crystal & symmetry & case & theory & remark & result \\
\hline
orthorhombic RuAl2 & #70 & -1% biaxial strain in the (001) plane & DFT-PBEsol & - & strain-induced change in total energy 3.304 meV per atom; direction-averaged in-plane stress σip (positive for tension) -3.944 GPa \\
orthorhombic Nb4Al & #69 & +0.75% uniaxial strain along [001] & PET-OMAD-S (machine-learned potential) & - & strain-induced change in total energy 0.340 meV per atom; uniaxial stress σ (positive in tension) 0.809 GPa \\
trigonal NbMoTe4 & #164 & +2% biaxial strain in the (0001) plane, other dimensions held & rev-vdW-DF2 & doubtful: two programs disagree under rev-vdW-DF2 & strain-induced change in total energy 8.425 meV per atom \\
monoclinic YSc4GaN6 & #10 & +1.5% uniaxial strain along [100] & DFT-PBEsol & - & strain-induced change in total energy 2.501 meV per atom; uniaxial stress σ (positive in tension) 4.728 GPa \\
Al3N2As & Cmc21 & +2.25% biaxial strain in the (001) plane, other dimensions held & DFT-r2SCAN & - & strain-induced change in total energy 14.97 meV per atom; direction-averaged in-plane stress σip (positive for tension) 7.681 GPa \\
tetragonal Sr3Ge2O7 & #139 & +1.5% uniaxial strain along [110] & MACE-MPA-0 (machine-learned potential) & - & strain-induced change in total energy 2.028 meV per atom; uniaxial stress σ (positive in tension) 3.394 GPa \\
trigonal Nb3WSi2C6 & #156 & +3% shear strain between [11-20] and [0001] & MACE-MPA-0 (machine-learned potential) & - & strain-induced change in total energy 0.815 meV per atom; stress in shear 0.773 GPa \\
φ-AgIn2 & #140 & +1.5% uniaxial strain along [001], other dimensions held & HISS & doubtful: the k-mesh, or the interpolation on it, may be too coarse & strain-induced change in total energy 1.375 meV per atom; uniaxial stress σ (positive in tension) 1.027 GPa \\
delta′-Ti2N & I41/amd & +2.4% uniaxial strain along [001], other dimensions held & GFN1-xTB (tight binding) & - & strain-induced change in total energy 6.198 meV per atom; uniaxial stress σ (positive in tension) 5.551 GPa \\
orthorhombic Cs2K4I5Br & #38 & +1.8% shear strain between [001] and [010] & PET-OMat-S+D3(BJ) (machine-learned potential) & - & strain-induced change in total energy 0.104 meV per atom; stress in shear 0.042 GPa \\
monoclinic AuSi4Sb2 & #12 & -2% biaxial strain in the (001) plane & PET-OMAD-S (machine-learned potential) & - & strain-induced change in total energy 7.511 meV per atom; direction-averaged in-plane stress σip (positive for tension) -2.885 GPa \\
tetragonal Co4Cu3 & #139 & -2% uniaxial strain along [100] & MACE-MPA-0 (machine-learned potential) & - & strain-induced change in total energy 3.011 meV per atom; uniaxial stress σ (positive in tension) -4.376 GPa \\
orthorhombic Mg2CdS2Te & #36 & +3% biaxial strain in the (001) plane & PET-OMAD-S+D3(BJ) (machine-learned potential) & - & strain-induced change in total energy 10.76 meV per atom; direction-averaged in-plane stress σip (positive for tension) 2.116 GPa \\
orthorhombic Fe6Pt5Ni & #71 & +2% biaxial strain in the (100) plane, other dimensions held & SevenNet-0 (machine-learned potential) & - & strain-induced change in total energy 10.41 meV per atom; direction-averaged in-plane stress σip (positive for tension) 6.304 GPa \\
tetragonal Ru2CoPt4Cu & #123 & -1% biaxial strain in the (001) plane & rVV10 & - & strain-induced change in total energy 2.820 meV per atom; direction-averaged in-plane stress σip (positive for tension) -3.269 GPa \\
tetragonal NbMo2CrN2 & #99 & +2% biaxial strain in the (001) plane & SevenNet-0 (machine-learned potential) & - & strain-induced change in total energy 7.726 meV per atom; direction-averaged in-plane stress σip (positive for tension) 5.199 GPa \\
orthorhombic Ti2CuAl & #47 & +3% biaxial strain in the (001) plane, other dimensions held & PET-OMat-S (machine-learned potential) & - & strain-induced change in total energy 21.95 meV per atom; direction-averaged in-plane stress σip (positive for tension) 7.147 GPa \\
rhombohedral SiGe4 & #166 & +2% biaxial strain in the (11-20) plane & MACE-MPA-0 (machine-learned potential) & - & strain-induced change in total energy 8.741 meV per atom; direction-averaged in-plane stress σip (positive for tension) 2.982 GPa \\
KPH & P1 & +1.5% uniaxial strain along [100] & PET-OMat-S (machine-learned potential) & doubtful: this method may have relaxed the cell to another structure than the given one & strain-induced change in total energy 0.364 meV per atom; uniaxial stress σ (positive in tension) 0.258 GPa \\
orthorhombic GaAl3P2As2 & #38 & -0.8% biaxial strain in the (010) plane & DFT-r2SCAN & - & strain-induced change in total energy 1.528 meV per atom; direction-averaged in-plane stress σip (positive for tension) -1.424 GPa \\
FePd7 & Fm-3m & +2.25% biaxial strain in the (110) plane & DFT-PBEsol & - & strain-induced change in total energy 13.93 meV per atom; direction-averaged in-plane stress σip (positive for tension) 6.918 GPa \\
B2 PdAl & Pm-3m & -0.8% biaxial strain in the (001) plane & DFT-r2SCAN & doubtful: the k-mesh, or the interpolation on it, may be too coarse & strain-induced change in total energy 0.056 meV per atom; direction-averaged in-plane stress σip (positive for tension) -0.586 GPa \\
orthorhombic ZrTaMo4 & #65 & +3.6% shear strain between [010] and [001] & EAM (force field) & - & strain-induced change in total energy 6.698 meV per atom; stress in shear 3.578 GPa \\
antiperovskite Ca3SnO & Pm-3m & -1.5% biaxial strain in the (110) plane & WC & - & strain-induced change in total energy 4.711 meV per atom; direction-averaged in-plane stress σip (positive for tension) -2.340 GPa \\
CdI2-type silicon disulfide & - & +4.5% shear strain between [0001] and [11-20] & PET-OMAD-S+D3(BJ) (machine-learned potential) & - & strain-induced change in total energy 1.888 meV per atom; stress in shear 0.661 GPa \\
monoclinic Ti3Al7 & #12 & -2.4% biaxial strain in the (001) plane & EAM (force field) & - & strain-induced change in total energy 14.64 meV per atom; direction-averaged in-plane stress σip (positive for tension) -6.070 GPa \\
orthorhombic MgV2O5 & #63 & +2.4% uniaxial strain along [001], other dimensions held & PET-OMat-S (machine-learned potential) & - & strain-induced change in total energy 3.278 meV per atom; uniaxial stress σ (positive in tension) 3.284 GPa \\
tetragonal RuRhCo2Al4 & #139 & -1.5% biaxial strain in the (001) plane & SevenNet-l3i5 (machine-learned potential) & - & strain-induced change in total energy 4.992 meV per atom; direction-averaged in-plane stress σip (positive for tension) -4.244 GPa \\
trigonal Ca3Ga3Si2SbO14 & #150 & +3% biaxial strain in the (0001) plane & SevenNet-l3i5 (machine-learned potential) & - & strain-induced change in total energy 11.02 meV per atom; direction-averaged in-plane stress σip (positive for tension) 4.438 GPa \\
α-Ta2C & P-3m1 & -4.5% biaxial strain in the (10-10) plane & MACE-MPA-0 (machine-learned potential) & - & strain-induced change in total energy 108.9 meV per atom; direction-averaged in-plane stress σip (positive for tension) -29.63 GPa \\
C6Cl2N2S4 & P21/c & +2.4% biaxial strain in the (001) plane & PET-OMat-S+D3(BJ) (machine-learned potential) & doubtful: it relaxed to a cell whose proportions differ from the given one's by over 8% & strain-induced change in total energy 1.222 meV per atom; direction-averaged in-plane stress σip (positive for tension) 0.384 GPa \\
NbSe2Cl2 & - & sheet, -2% uniaxial strain in its plane, at right angles to a shortest lattice vector & DFT-PBEsol & - & strain-induced change in total energy 2.283 meV per atom; uniaxial membrane stress (negative in compression) -1.043 N/m \\